With r2SCAN+rVV10, we obtain for a surface Al atom (bonded to 6 Ni and 2 Al, and to 2 O of the adsorbate; 0.3 Å above the adsorbate-free surface's top heavy atom) beside reacted O3 (split into 3 × O (on Al and Ni)) on clean (110) surface of NiAl (coverage 1.08 per nm²) (remark: other products may be lower) a distance from Al to its nearest bonded Ni neighbour of 2.50 Å, a maximum Al–Ni bond length of 2.83 Å, a minimum Al–Al bond length of 2.86 Å, a longest Al–Al bond of 2.90 Å, a shortest Al(surface)–O(adsorbate) bond length of 1.77 Å and a max. Al-O bond length (substrate-adsorbate) of 1.78 Å.